- Sr3In7Ga4 (P-1), neutral Sr-on-In antisite (5-fold site), 28-atom cell: DFT-PBEsol density of states within about 0.4 eV of the Fermi energy 0.378 states/eV per atom
- Ru₅Pt₂ (Immm): PET-MAD-S 1.6 (machine-learned potential) G_VRH 143.9 GPa, Young's modulus E in the Hill approximation 365.6 GPa, Poisson's ratio (Voigt–Reuss–Hill average) 0.270, polycrystalline longitudinal sound velocity 5.493 km s⁻¹, aggregate shear-wave velocity VS 3.084 km s⁻¹, Debye temperature ΘD from the average sound velocity 423.6 K
- Sr2AsI (R-3m): DFT-PBEsol computed widest gap in the density of states around EF 1.342 eV, computed highest occupied to lowest unoccupied eigenvalue gap 1.342 eV
- AsS₂ (P2₁), Ge_S center (site 1 of 8), 1 out of 16: HSE06+D3 unit-cell edge length a 7.167 Å, unit-cell parameter b 10.32 Å, c-axis lattice parameter 8.130 Å, mean dopant–neighbour distance over the 2 closest atoms 2.557 Å, relative change in mean atomic volume 1.156 %
- Pt₃Ge₂Si₂ (C2/m), (001) slab, t_film = 14.9 Å: r2SCAN+SOC density of states within about 0.2 eV of the Fermi energy 0.372 states/eV per atom
- Hf2Ti3Si4 (P21/c), V substituting for Hf, 1 in 8: DFT-PBEsol density of states within about 0.4 eV of the Fermi energy 0.566 states/eV per atom
- Cr3GaN (R-3m), Hg substituting for Ga, 1 in 7: DFT-PBEsol substitutional energy 1.3 eV
- MgCdZn₃Te₅ (Imm2), (100) slab, t_film = 8.8 Å: hybrid DFT (HSE06) electron affinity 3.2 eV
- Fe₄NiGa₂ (R3̄m), Cᵢ[0] center, 28-atom host supercell: DFT (r2SCAN) density of states within about 0.4 eV of the Fermi energy 0.496 states/eV per atom, spin polarization around the Fermi energy -26.24 %, highest spin magnetic moment among all atomic sites 2.766 Bohr magnetons
- Zr4CO (Pnc2), neutral Zr vacancy (next to 1 C and 2 O), 24-atom cell, from the pure elements: hybrid DFT (HSE06) (remark: doubtful: it includes the strain energy of another functional's geometry) formation energy 3.3 eV
- BaAgZn₂ (R3̄m), Bᵢ[0] center, 32-atom host supercell: DFT (r2SCAN) density of states within about 0.4 eV of the Fermi energy 0.549 states/eV per atom
- Ti₃Cu₂Al (P4/mmm), Hᵢ[0] center, 24-atom simulation cell, with respect to the elemental phases: DFT (LDA) (remark: doubtful: it includes the strain energy of another functional's geometry) formation energy -0.7 eV